Simulation summary

formula & space group & method & result \\
\hline
cubic YScAl$_{4}$ & No. 216 & r2SCAN meta-GGA & nearest neighbours (Al–Al) 2.72 Å; nearest neighbours (Sc–Al) 3.20 Å; nearest neighbours (Y–Al) 3.20 Å \\
tetragonal Ti$_{2}$Ir$_{9}$Zn & No. 123 & r2SCAN meta-GGA & resistivity times mean free path along worst axis 10.9 ×10⁻¹⁶ Ω m² \\
Rb2Sc2TiS6 & C2/m & r2SCAN+rVV10 & formation energy -1.90 eV per atom \\
beta-aluminum hydride & - & r2SCAN meta-GGA & bulk over shear modulus 1.09; longitudinal sound speed 8.77 km/s; transverse sound speed 5.64 km/s; mean sound speed 6.19 km/s; Debye temperature 819 K; minimum lattice thermal conductivity 2.2 W/(m K) \\